DFT results

Calculations on a (001)-oriented Sc2InN surface in Cmcm (t_film = 6.7 Å) with AM05 (remark: doubtful: it includes the strain energy of another functional's geometry) yield a γ_surf of 1.16 J m-2.